Calculated properties

r2SCAN+rVV10 predicts that monoclinic rubidium tetratitanate (C2/m, no. 12) has an average volume per atom of 13.7 A^3/atom.
r²SCAN predicts that MnHf3N4 (Pm-3m) has a D_calc of 11.80 g/cm³, an E_compound − E_competing phases of 6 meV/atom, an E_coh of 6.82 eV per atom and a DOS at EF of 0.18 per eV per atom.
r²SCAN predicts that hexagonal HfBeB (hafnium beryllium boride) (P63/mmc, no. 194) has an enthalpy of formation of -0.65 eV per atom.
r²SCAN predicts that rhombohedral Sc2Ta6Be2C9 (scandium tantalum beryllium carbide) (R-3m, no. 166) has an enthalpy of formation of -0.68 eV per atom.
r²SCAN gives Th(SO4)(SeO4) (I-4m2) an average volume per atom of 14.6 A^3/atom.
r2SCAN+rVV10 predicts that orthorhombic ClO3PbV (Pnma, no. 62) has a D_calc of 6.08 g/cm³, an E_compound − E_competing phases of -15 meV/atom and an E_coh of 5.12 eV per atom.
r²SCAN gives tetragonal NbCo2Pt intermetallic (I-4m2, no. 119) an average volume per atom of 13.6 A^3/atom.
r²SCAN predicts that orthorhombic tantalum oxynitride (Pnma, no. 62) has a D_calc of 12.35 g/cm³, an E_compound − E_competing phases of 260 meV/atom and an E_coh of 7.12 eV per atom.